DFT results

compound & symmetry & system & theory & remark & result \\
\hline
molybdenum phosphide & P$\bar{6}$m2 & Cr diffusing by the vacancy mechanism, on Mo's site, paired with a vacancy of Mo & RPBE on r²SCAN geometries & not checked against measurements; activation energies built on it missed their lab check & migration barrier within the (001) plane 3.78 eV; upper bound on the 3D migration barrier 5.06 eV; highest transition-state energy among the impurity hops, referenced to the ground-state impurity–vacancy complex 2.22 eV \\
ruthenium monosilicide & Pm$\bar{3}$m & Hf diffusing by the vacancy mechanism, on Ru's site, paired with a vacancy of Ru & PBEsol on r²SCAN geometries & not checked against measurements; an upper bound; activation energies built on it missed their lab check & activation energy for migration in three dimensions 3.55 eV; highest transition-state energy among the impurity hops, referenced to the ground-state impurity–vacancy complex 2.76 eV \\
trimolybdenum silicide & Pm$\bar{3}$n & $\mathrm{Ir_{i}}$ migration & PBEsol on r²SCAN geometries & not checked against measurements & activation energy for migration in three dimensions 1.47 eV; dissolution energy of Ir at the rate-limiting saddle point (reference: bulk iridium) 7.28 eV \\
tungsten disilicide & I4/mmm & $\mathrm{Fe_{i}}$ migration & r2SCAN & not checked against measurements; a lower path may be missing & E$_m$ along [001] 3.21 eV; activation energy for migration in three dimensions 3.29 eV \\